First-principles data

In<sub>3</sub>Ga<sub>2</sub>AlSb<sub>6</sub> (#8)
functional: r²SCAN
atomic volume: 32.1 Å3/atom